Crystal; Space group; Case; Theory; Remark; ¹⁷⁷Hf isotropic hyperfine parameter a_iso [MHz]; Axial part (A∥ − A_iso)/2 of the ¹⁷⁷Hf hyperfine tensor [MHz]
HfO2; Pca21; In on Hf's site, charge 0, spin 1/2, about C1 symmetry, nucleus: Hf with 7 O at 2.05 to 2.20 Å, 2.14 Å from the atom with the most spin; hybrid DFT (HSE06); "a lower, rearranged state exists; the electron may be partly the host's own; the isotropic part lacks core polarization"; -10.5; -0.31